LAK predicts that Sc$_{3}$ZrB$_{2}$C$_{4}$ (space group Amm2) (remark: doubtful: it includes the strain energy of another functional's geometry) has a mixing energy relative to Sc$_{2}$BC$_{2}$ and Zr$_{2}$BC$_{2}$ in the I4/mmm structure of -11.38 meV per atom.